DFT results

Task: estimate the transition-state theory on r2SCAN+rVV10 with PBEsol's prefactor result for a single Ta adatom at an A step (with a square microfacet) of Pt(111) (remark: this method missed its lab check on barriers; the adatom is metastable, as it's lower once it enters or rearranges the surface; the program warned about an electronic state; the slab's magnetism may be an artefact).
Answer: single-path rate of adatom descent at the step via the hopping mechanism at 25 °C 2.3e-11 s⁻¹, single-path rate of adatom descent at the step via the hopping mechanism at 100 °C 1e-06 s⁻¹, single-path rate of adatom descent at the step via the hopping mechanism at 250 °C 0.20 s⁻¹ and single-path rate of adatom descent at the step via the hopping mechanism at 400 °C 170 s⁻¹